Computed values

crystal	symmetry	case	theory	result	expt.
ZnBa2PN	C2/m	(010) surface plane	r2SCAN+rVV10	γ_surf 0.5 J/m2	-
Sr3SbBO3	P63/mmc	-	the study of doping limits (r2SCAN, against HSE06's band edges)	p-type pinning energy relative to the VBM -0.40 eV; n-type doping limit below the conduction band minimum 0.12 eV	-
Zr3PbSi4O16	P-4m2	-	r²SCAN	high-frequency dielectric constant ε_∞ 4.07	-
CsNO2	Cmcm	-	r²SCAN	mean atomic volume 21 Å3/atom	-
BeZn2S3	Imm2	-	r2SCAN+rVV10	net spin moment 0.0 μB/atom	-
Sr2SiSe4	Pnma	-	r2SCAN+rVV10	enthalpy of formation -1.6 eV atom⁻¹	-
Ge: germanium with 1 B, 1 Sn and 2 H added, and 3 Ge removed, in charge state −1, structure 504d90	-	-	our DFT code (PBEsol)	E_rel (start = 0) -0.44 eV	-
GaP, doped with 10^17.25 cm⁻³ Be, grown at 750 °C with anion share 0	-	-	VASP (PBEsol)	log₁₀ of the hole density in cm⁻³ 17.22; acceptor ionization energy E_A 0.0392 eV; supersaturation in energy terms -0.892 eV	-
Pd2BaLi2	I4/mmm	-	r²SCAN	net spin moment 0.0 μB/atom	-
PtAcLu	I4/mmm	-	r²SCAN	enthalpy of formation -0.9 eV atom⁻¹	-
alpha-PbO2-type SnO2	Pbcn	-	r2SCAN+rVV10	net spin moment 0.0 μB/atom	-
BaAgBi	P63/mmc	-	r2SCAN+rVV10	density 7.69 g/cc; decomposition energy (negative if stable) -53 meV per atom; cohesive energy of the solid 3.44 eV atom⁻¹; density of states at the Fermi level 0.00 per eV per atom	-
α-GaPO4	P3121	-	r²SCAN	density 3.55 g/cc; decomposition energy (negative if stable) -60 meV per atom; cohesive energy of the solid 5.24 eV atom⁻¹	density 3.567 g/cm³ (trigonal)
Ag3O	P63/m	-	r²SCAN	density 9.30 g/cc; decomposition energy (negative if stable) 173 meV per atom; cohesive energy of the solid 2.82 eV atom⁻¹; density of states at the Fermi level 0.23 per eV per atom	-
antiperovskite SnCa3O	Pm-3m	-	r²SCAN	net spin moment 0.0 μB/atom	-
AlNa3Br6	C2	-	r2SCAN+rVV10	mean atomic volume 27 Å3/atom	-